{"formula": "In2Au4BiSb", "sg": "Amm2", "case": "+1.6% uniaxial strain along [010]", "xc": "vdW-DF2", "calculated VBM–CBM gap [eV]": 0.0}
{"formula": "trigonal PbMgSnS3", "sg": "P3m1", "xc": "PET-OMAD-S (machine-learned potential)", "formation energy per atom [eV per atom]": -0.8}
{"formula": "trigonal Ga2Al2NP3", "sg": "P3m1", "case": "uniaxial [0001] strain of +3%", "xc": "MACE-MPA-0 (machine-learned potential)", "volume [Å^3/atom]": 18}
{"formula": "tetragonal yttrium disilicide", "case": "biaxial ε_∥ = +3.6%, (001) plane", "xc": "LDA", "remark": "doubtful", "strain energy per atom [meV atom⁻¹]": 10.74}
{"formula": "Sc4RhAu2Ga", "sg": "R-3m", "case": "at 6 GPa", "xc": "r2SCAN", "electronic DOS in a window of about ±0.2 eV centered on the Fermi energy [states/eV per atom]": 0.574}
{"formula": "tetragonal CaFe2Si2", "sg": "I4/mmm", "case": "uniaxial [001] strain of -2%", "xc": "LDA", "calculated VBM–CBM gap [eV]": 0.0}
{"formula": "tetragonal AgCu2Cl4", "sg": "P-42m", "case": "under 4 GPa pressure", "xc": "AM05", "volume [Å^3/atom]": 20}
{"formula": "tetragonal Y4IrNi3", "sg": "I4/mmm", "xc": "HSE06", "formation energy per atom [eV per atom]": -0.5}
{"formula": "Mg2AlBiO6", "sg": "R3", "xc": "MACE-MPA-0 (machine-learned potential)", "volume [Å^3/atom]": 11}
{"formula": "orthorhombic LaCu4In", "sg": "Cmmm", "xc": "PET-OMat-S (machine-learned potential)", "VRH shear modulus G [GPa]": 33.73, "Young's modulus (Voigt–Reuss–Hill average) [GPa]": 89.27, "Poisson's ratio (Voigt–Reuss–Hill average)": 0.323, "longitudinal wave speed c_L in a polycrystal [km s⁻¹]": 4.040, "polycrystalline shear wave velocity [km s⁻¹]": 2.065, "Debye temperature from elastic constants [K]": 263.9}
{"formula": "tetragonal MgLi8", "sg": "I4/mmm", "xc": "r2SCAN", "volume [Å^3/atom]": 21}
{"formula": "cubic Ba2FeBiO6", "sg": "Fm-3m", "xc": "r2SCAN", "remark": "not the ground state", "formation energy per atom [eV per atom]": -2.1}
{"formula": "trigonal Nb3CrAl2C2", "sg": "P3m1", "xc": "rSCAN", "electronic DOS in a window of about ±0.2 eV centered on the Fermi energy [states/eV per atom]": 0.400}
{"formula": "monoclinic Hf3SnC4", "sg": "Pm", "case": "at the lattice parameters of Ge3SnC4", "xc": "PBEsol", "calculated VBM–CBM gap [eV]": 0.0}
{"formula": "monoclinic In2Ga2P3Sb", "sg": "Cm", "case": "biaxial ε_∥ = +3%, (010) plane", "xc": "PBEsol", "a-axis lattice constant [angstrom]": 14.17, "b [angstrom]": 4.008, "lattice parameter c [angstrom]": 7.359, "ρ [g/cm³]": 4.709, "average distance from each atom to its closest neighbor [angstrom]": 2.499, "minimum first-shell distance around In [angstrom]": 2.527}
{"formula": "Sn2N3O10", "sg": "Cm", "xc": "LDA", "remark": "doubtful: it includes the strain energy of another functional's geometry", "formation energy per atom [eV per atom]": -1.0}
{"formula": "NaAgO2", "sg": "Pmmm", "xc": "PBEsol", "remark": "doubtful", "average ε_∞": 5.792, "zero-frequency electronic refractive index (directional average)": 2.407}
{"formula": "tetragonal AgNi3Al4", "sg": "P4/mmm", "xc": "rev-vdW-DF2", "formation energy per atom [eV per atom]": -0.5}
{"formula": "rhombohedral TbTlS2", "sg": "R-3m", "xc": "WC", "net magnetic moment μ [μ_B/atom]": 1.5}
{"formula": "tetragonal La2NiAl4Ge2", "sg": "I4/mmm", "xc": "vdW-DF-cx", "electronic DOS in a window of about ±0.2 eV centered on the Fermi energy [states/eV per atom]": 0.512}
{"formula": "monoclinic CaZnAs", "sg": "C2/m", "xc": "HSE06", "calculated VBM–CBM gap [eV]": 0.8}
{"formula": "WMn4Al", "sg": "F-43m", "xc": "r2SCAN", "remark": "doubtful", "bulk modulus K [GPa]": 224}
{"formula": "triclinic C6H4F8N2O6", "sg": "P-1", "xc": "rVV10", "remark": "doubtful", "hole conductivity effective mass (directional harmonic mean) [m0]": 8.966}
{"formula": "trigonal Ba2Li6In", "sg": "P-3m1", "case": "uniaxial [0001] strain of -3%", "xc": "PET-OMat-S (machine-learned potential)", "strain energy per atom [meV atom⁻¹]": 1.478, "uniaxial stress (tension positive) [GPa]": -0.523}
{"formula": "Ga7AlTe2Se6", "sg": "P3m1", "xc": "PET-MAD-S 1.6+D3(BJ) (machine-learned potential)", "volume [Å^3/atom]": 26}
{"formula": "monoclinic BaCoSeSO8", "sg": "Cm", "case": "uud spin arrangement", "xc": "PBEsol", "highest spin magnetic moment among all atomic sites [μ_B]": 2.582}
{"formula": "orthorhombic Pd6AuCu2Sn3", "sg": "Pmmm", "case": "biaxial ε_∥ = -1.5%, (010) plane", "xc": "r2SCAN", "maximum first-shell bond length around copper [angstrom]": 2.850, "perpendicular strain ε_⊥ along the (010) normal [%]": 2.122}
{"formula": "rhombohedral Ta5CN4", "sg": "R-3m", "xc": "rSCAN", "electronic DOS in a window of about ±0.2 eV centered on the Fermi energy [states/eV per atom]": 0.340}
{"formula": "rhombohedral IrNi6", "sg": "R-3m", "xc": "SevenNet-l3i5 (machine-learned potential)", "VRH shear modulus G [GPa]": 91.62, "Young's modulus (Voigt–Reuss–Hill average) [GPa]": 242.4, "C11 [GPa]": 407.3, "C12 [GPa]": 200.3, "C13 [GPa]": 118.9, "C33 [GPa]": 374.4}
{"formula": "tetragonal KAlTe2", "sg": "P4_2/m", "case": "biaxial ε_∥ = +3%, (001) plane", "xc": "SOGGA", "calculated E_g^dir [eV]": 2.315}
{"formula": "monoclinic ZrTi2SeS5", "sg": "Cm", "xc": "HSE06", "calculated VBM–CBM gap [eV]": 0.9}
{"formula": "Hf2Mg2C", "sg": "R-3m", "case": "on the lattice of Hf2In2C", "xc": "PBEsol", "average distance from each atom to its closest neighbor [angstrom]": 2.473, "mean Mg-site bond distance (CN = 10) [angstrom]": 3.189}